Crystal	Space group	Functional	Distance from the electrons' edge to the other spin's [eV]	Electrons' distance to the next band at their edge [eV]	Holes' least distance to the next band, among the states near their edge [eV]	Hole mass in the lightest direction [mₑ]	Hole mass in the heaviest direction [mₑ]	Distance from the holes' edge to the other spin's [eV]
RuP3	P-1, no. 2	a calculation of effective masses (r²SCAN on HSE06's structure, without spin-orbit coupling)	0.00	0.51	0.18	0.75	5.74	0.00
Zn8Se7S	F-43m, no. 216	a calculation of effective masses (r²SCAN on HSE06's structure, without spin-orbit coupling)	0.00	1.16	0.00	0.68	0.68	0.00